Simulation summary

At the hybrid DFT (HSE06) level, a Cd dopant on a Ga site next to a Ca dopant on a Ga site in hexagonal gallium nitride (charge +1, spin 3/2, about C1 symmetry, nucleus: Ga with 4 N at 1.92 to 1.96 Å, 1.96 Å from the atom with the most spin, the higher in isotropic coupling's size of 2 such) (remark: a state with opposed spins is lower; the ground state is unsure) shows a ⁶⁹Ga quadrupolar coupling constant C$_{Q}$ of 21.9 MHz, a quadrupolar asymmetry parameter η$_{Q}$ of 0.39, a net spin within the atom's Voronoi cell of -0.008 electrons, a l = 0 projected spin population in the atom's PAW sphere of -0.006 electrons, a p contribution to the site's PAW-sphere spin magnetisation of -0.011 electrons and an integrated d spin density inside the atomic PAW sphere of 0.008 electrons.